Within r2SCAN+rVV10//rev-vdW-DF2, AlH(CH3)2Cl* → AlH(CH3)Cl* + CH3* on Al-terminated NiAl(100) (remark: the same calculation in rev-vdW-DF2 missed its lab check; a bond is so stretched that an adsorbate may be little more than its pieces; the path may not begin at the reactant's pose; no saddle, as the path falls straight to the products; the top lies below the separated reactants or products) is found to have a maximum energy along the proposed reaction path, relative to the adsorbed reactant of -0.09 eV.